r2SCAN run on BaGeO2 (C2/c, no. 15) finished: E_form = -2.2 eV atom⁻¹
r2SCAN run on BaCo(CO3)2 (R-3m, no. 166) finished: average volume per atom = 12 Å³ per atom
r2SCAN run on Mn5CoGa2 (P-4m2, no. 115) finished: maximum atomic magnetic moment μ_max = 3.68 μ_B, magnetic polarization J = 0.17 T, absolute DOS spin polarization at EF = 7 %, energy of the lowest non-ferromagnetic order relative to the ferromagnetic state = -122 meV per magnetic atom
DD-RSH-CAM with spin-orbit coupling run on cesium hexachloroselenate(IV) (Fm-3m, no. 225) finished: calculated lowest direct band-to-band transition energy minus band gap in DD-RSH-CAM = 0.23 eV
PBEsol+DMFT at 600 K with a fixed double counting, paramagnetic run on Co2TeSe (P-6m2, no. 187), double counting: fixed, kelvin: 600 finished: paramagnetic DMFT band gap = 0.0 eV, DMFT mass enhancement 1/Z = 2.5, γ_DMFT per f.u. = 24.4 mJ/(mol K²), max. long-lived local moment mz (DMFT, PM phase) = 0.7 μ_B, maximum root-mean-square z component of the instantaneous local moment in DMFT = 1.54 μ_B
r2SCAN+rVV10 run on LiCaSb (F-43m, no. 216) finished: average volume per atom = 30 Å³ per atom
PBE run on RbLuTiO4 (P2_1/m, no. 11) finished: calculated E_gap = 2.1 eV
r2SCAN run on Ta5Co8Ga3 (Pm-3m, no. 221) finished: crystal density = 12.28 g/cm3, decomposition energy (negative if stable) = 41 meV atom⁻¹, atomisation energy per atom = 5.67 eV atom⁻¹, electronic density of states at the Fermi level N(EF) = 0.36 per eV per atom
r2SCAN run on Rh8Zn (I4/mmm, no. 139) finished: magnetic moment per atom = 0.4 μB/atom
HSE06 run on AlPO4 (Fddd) finished: calculated minimum vertical gap between the valence and conduction bands = 7.42 eV
r2SCAN run on EuRhAs (Pnma) finished: maximum atomic magnetic moment μ_max = 6.68 μ_B, magnetic polarization J = 0.00 T, absolute DOS spin polarization at EF = 0.0 %, energy of the lowest non-ferromagnetic order relative to the ferromagnetic state = -8 meV per magnetic atom
HSE06 run on Cs2AgPS4 (P-1) finished: calculated E_gap = 3.5 eV